First-principles data

PBEsol molecular dynamics run on BN (F-43m), recoiling N atom, bonded to 4 B, 184-atom cell at 0 K, kicked along [-0.2 -1 -0.57], 29° from pointing at a bonded neighbour, on a line that passes 0.8 Å from the B atom 1.4 Å ahead (remark: not checked against measurements) finished: displacement threshold T_d for residual damage of any type = 31.1 eV